Computed values

1. a Ga vacancy with added 2 H near the interface of amorphous SiO2 on amorphous InGaZnO4, 2.6 Å into the amorphous InGaZnO4 from interface 1: HSE06 (remark: one site in one model) net spin moment (charge state 0) 1 μB, largest Hirshfeld spin of one atom, on O (charge state 0) 0.84 μB
2. O vacancy near the interface of Al2O3 on cation-terminated In0.5Ga0.5As(001), 0.0 Å into the amorphous Al2O3 from interface 2, the lower cation-terminated (001) face of In0.5Ga0.5As against Al2O3, at a site bonded to 1 Al + 1 Ga + 1 In: HSE06 (remark: one site in one model) net spin moment (charge state +2) 0.00 μB, shortest distance across the vacancy, Al-Ga (charge state +2) 3.31 Å
3. free-standing 1T-HfS2 monolayer with Ta at the Hf site: HSE06 (remark: such sites, shapes and spins missed their lab check) net spin moment (charge +1) 0.0 μB, distance from the Ta atom to its nearest neighbour, S (charge +1) 2.45 Å, Bader charge of the Ta atom (charge +1) 2.33 e, net spin moment (charge 0) 1 μB, distance from the Ta atom to its nearest neighbour, S (charge 0) 2.46 Å, Bader charge of the Ta atom (charge 0) 2.11 e
4. an adatom of Co on free-standing monolayer 2H-MoTe2: HSE06 (remark: the same atoms are lower as another defect; such sites, shapes and spins missed their lab check) net spin moment (charge +1) 2 μB, distance from the Co atom to its nearest neighbour, Te (charge +1) 2.54 Å, height of the Co atom above the sheet's outer atomic plane (charge +1) 1.37 Å, Bader charge of the Co atom (charge +1) 0.43 e, distance from the Co atom to its nearest neighbour, Te (charge 0) 2.53 Å, height of the Co atom above the sheet's outer atomic plane (charge 0) 1.30 Å
5. near-interface Si dangling bond with two O and one Si back-bonds at SiO2 on Si(001) (model 2), 0.9 Å from interface 1 on the amorphous SiO2 side: HSE06 (remark: one site in one model; the defect moves or rebonds away from this site) net spin moment (charge state +1) 0.00 μB, length of the Si atom's shortest bond, to O (charge state +1) 1.628 Å, intrinsic atomic orbital (IAO) charge of the Si atom (charge state +1) 1.48 e
6. V_O near the m-HfO2(001)/a-SiO2 interface, a-SiO2 side, 0.6 Å from interface 2, local coordination 1 Hf + 1 Si: HSE06 (remark: one site in one model) net spin moment (charge state 0) 0.00 μB, shortest distance across the vacancy, Si-Hf (charge state 0) 3.08 Å
7. N-site P substitutional in a freestanding hexagonal BN sheet: HSE06 (remark: such sites, shapes and spins missed their lab check) net spin moment (charge 0) 0.0 μB, distance from the P atom to its nearest neighbour, B (charge 0) 1.88 Å, Bader charge of the P atom (charge 0) -0.61 e, net spin moment (charge -1) 1 μB, distance from the P atom to its nearest neighbour, B (charge -1) 1.91 Å, Bader charge of the P atom (charge -1) -0.67 e
8. an O vacancy near the interface of amorphous Al2O3 on β-Ga2O3(-201), 3.4 Å into the amorphous Al2O3 from interface 2, at a site bonded to 3 Al: HSE06 (remark: one site in one model) net spin moment (charge state +1) 1 μB, shortest distance across the vacancy, Al-Al (charge state +1) 3.19 Å, largest Hirshfeld spin of one atom, on Al (charge state +1) 0.36 μB
9. an O vacancy with added H near the interface of amorphous HfO2 on amorphous InGaZnO4, 1.0 Å into the amorphous InGaZnO4 from interface 1: HSE06 (remark: one site in one model; the passivant doesn't stay bonded at the defect) net spin moment (charge state +3) 0.00 μB, length of the H atom's shortest bond, to O (charge state +3) 0.973 Å, intrinsic atomic orbital (IAO) charge of the H atom (charge state +3) 0.39 e
10. F-for-Se substitution in a freestanding monolayer of InSe: HSE06 (remark: such sites, shapes and spins missed their lab check) net spin moment (charge -1) 0.0 μB, distance from the F atom to its nearest neighbour, In (charge -1) 2.08 Å, Bader charge of the F atom (charge -1) -0.82 e
11. an O vacancy with 2 N in place of 2 O beside it near the interface of amorphous Al2O3 on amorphous InGaZnO4, 1.5 Å into the amorphous InGaZnO4 from interface 1: HSE06 (remark: one site in one model) net spin moment (charge state +1) 1 μB, largest Hirshfeld spin of one atom, on N (charge state +1) 0.79 μB
12. C_Si + H near the 4H-SiC/SiO2 interface (polar faces), distance from interface 1 5.8 Å, within 4H-SiC, (0001) Si-face in contact with SiO2: HSE06 (remark: one site in one model; the passivant doesn't stay bonded at the defect) net spin moment (charge state +1) 0.00 μB
13. Ti on an outer site of S in free-standing monolayer TiS3: HSE06 (remark: may be a broken-symmetry spin state; such sites, shapes and spins missed their lab check) net spin moment (charge +1) 1 μB, net spin moment (charge -1) 1 μB
14. Ag on Se's site in free-standing monolayer 2H-MoSe2: HSE06 (remark: such sites, shapes and spins missed their lab check) net spin moment (charge +1) 0.0 μB, distance from the Ag atom to its nearest neighbour, Mo (charge +1) 2.85 Å, Bader charge of the Ag atom (charge +1) 0.11 e, net spin moment (charge 0) 1 μB, distance from the Ag atom to its nearest neighbour, Mo (charge 0) 2.83 Å, Bader charge of the Ag atom (charge 0) 0.09 e
15. an O vacancy near the interface of amorphous HfO2 on amorphous Al2O3, 5.1 Å into the amorphous Al2O3 from interface 2, at a site bonded to 3 Al: HSE06 (remark: one site in one model) net spin moment (charge state 0) 0.00 μB, shortest distance across the vacancy, Al-Al (charge state 0) 2.66 Å
16. O vacancy near the HfO2/SiO2/Si0.5Ge0.5(001) interface (Si0.5Ge0.5 strained to Si), 2.2 Å into the amorphous SiO2 from interface 1, the upper (001) face of Si0.5Ge0.5 against SiO2, at a site bonded to 2 Si: HSE06 (remark: one site in one model) net spin moment (charge state 0) 0.00 μB, shortest distance across the vacancy, Si-Si (charge state 0) 2.51 Å
17. W on Ga's site with added H near the interface of amorphous HfO2 on amorphous InGa3Zn2O8, 1.5 Å into the amorphous InGa3Zn2O8 from interface 1: HSE06 (remark: one site in one model) net spin moment (charge state 0) 2 μB, largest Hirshfeld spin of one atom, on W (charge state 0) 1.49 μB
18. an O vacancy with added N near the interface of amorphous HfO2 on amorphous In2O3, 1.3 Å into the amorphous In2O3 from interface 1: HSE06 (remark: one site in one model) net spin moment (charge state +3) 0.00 μB, length of the N atom's shortest bond, to O (charge state +3) 1.407 Å, intrinsic atomic orbital (IAO) charge of the N atom (charge state +3) -0.12 e
19. interstitial H near the Si(001)/Si4O5N2 interface, 2.4 Å into Si from interface 1, 2 Si bonds at q = +1, 1 Si bonds at q = -1: HSE06 (remark: one site in one model) net spin moment (charge state 0) 1 μB, length of the H atom's shortest bond, to Si (charge state 0) 1.578 Å, intrinsic atomic orbital (IAO) charge of the H atom (charge state 0) -0.10 e, largest Hirshfeld spin of one atom, on Si (charge state 0) 0.29 μB
20. W on Mo's site beside O on S's site in free-standing monolayer 2H-MoS2: HSE06 (remark: such sites, shapes and spins missed their lab check) net spin moment (charge 0) 0.0 μB, distance from the W atom to its nearest neighbour, O (charge 0) 2.02 Å, Bader charge of the W atom (charge 0) 1.68 e, distance from the O atom to its nearest neighbour, W (charge 0) 2.02 Å, Bader charge of the O atom (charge 0) -1.10 e
21. Ti on Se's site in free-standing monolayer 1T-PtSe2: HSE06 (remark: the same atoms are lower as another defect; such sites, shapes and spins missed their lab check) net spin moment (charge -1) 1 μB, distance from the Ti atom to its nearest neighbour, Pt (charge -1) 2.43 Å, Bader charge of the Ti atom (charge -1) 1.44 e
22. one F atom on free-standing monolayer 1H-MoS2 with O in place of one S of the upper face, where it lands from below: HSE06-D3(BJ) on r²SCAN+rVV10 geometries net spin moment 1 μB, calculated gap between the filled and empty levels at Γ (in a periodic sheet of 81 atoms) 1.45 eV
23. amorphous Si2N2O with one added La atom, charge state +1, averaged over the lowest-energy site in each cell: r2SCAN (remark: a learned potential made the glass; the guest binds to a flaw of the glass in some cells) net spin moment 0 μB
24. an O vacancy near the interface of amorphous Al2O3 on amorphous In3GaZn2O8, 0.4 Å into the amorphous Al2O3 from interface 2, at a site bonded to 2 Al + 2 Zn: HSE06 (remark: one site in one model) net spin moment (charge state 0) 0.00 μB, shortest distance across the vacancy, Zn-Zn (charge state 0) 2.57 Å
25. Ta on W's site beside O on Se's site in free-standing monolayer 2H-WSe2: HSE06 (remark: such sites, shapes and spins missed their lab check) net spin moment (charge +1) 0.0 μB, distance from the Ta atom to its nearest neighbour, O (charge +1) 2.00 Å, Bader charge of the Ta atom (charge +1) 1.85 e, distance from the O atom to its nearest neighbour, Ta (charge +1) 2.00 Å, Bader charge of the O atom (charge +1) -1.20 e, net spin moment (charge 0) 1 μB
26. a Ga vacancy near the interface of Al2O3 on GaN(0001), 0.8 Å into the GaN from interface 1, the Ga face, (0001), of GaN against Al2O3, at a site bonded to 3 N + 1 O: HSE06 (remark: one site in one model; the defect moves or rebonds away from this site) net spin moment (charge state +1) 2 μB, shortest distance across the vacancy, N-N (charge state +1) 1.33 Å, largest Hirshfeld spin of one atom, on N (charge state +1) 1.33 μB
27. Al substituting for In, with extra H, close to the interface of amorphous Al2O3 with bixbyite-type In2O3(001), 6.6 Å from interface 1, on the bixbyite In2O3 side: HSE06 (remark: one site in one model; its depth differs with its charge) net spin moment (charge state +3) 0.00 μB
28. near-interface In_Al in an a-Al2O3/a-InGaZn4O7 stack, z = 2.1 Å into a-Al2O3 (z = 0 at interface 1), bonding neighbors: 4 O: HSE06 (remark: one site in one model) net spin moment (charge state 0) 0.00 μB, length of the In atom's shortest bond, to O (charge state 0) 2.02 Å, intrinsic atomic orbital (IAO) charge of the In atom (charge state 0) 1.25 e
29. one Cl atom on free-standing monolayer h-BN with a divacancy, permeation TS: rev-vdW-DF2 on r²SCAN+rVV10 geometries (remark: bonds of the sheet break open) net spin moment 1 μB
30. triply O-backbonded Ge dangling bond near the interface of nitrogen-incorporated GeO2 on Ge(001), 5.1 Å from interface 1 on the amorphous GeO2 side: HSE06 (remark: one site in one model) net spin moment (charge state 0) 1 μB, length of the Ge atom's shortest bond, to O (charge state 0) 1.752 Å, intrinsic atomic orbital (IAO) charge of the Ge atom (charge state 0) 1.24 e, largest Hirshfeld spin of one atom, on Ge (charge state 0) 0.58 μB
31. an O vacancy near the interface of amorphous Al2O3 on amorphous InGa3Zn2O8, 1.2 Å into the amorphous Al2O3 from interface 2, at a site bonded to 3 Al: HSE06 (remark: one site in one model) net spin moment (charge state +2) 0.00 μB, shortest distance across the vacancy, Al-Al (charge state +2) 4.55 Å
32. missing O atom near the interface of amorphous HfO2 with amorphous InGaZn4O7, z = 5.5 Å into a-HfO2 (z = 0 at interface 2), bonding neighbors: 4 Hf: HSE06 (remark: one site in one model) net spin moment (charge state +2) 0.00 μB, shortest distance across the vacancy, Hf-Hf (charge state +2) 3.56 Å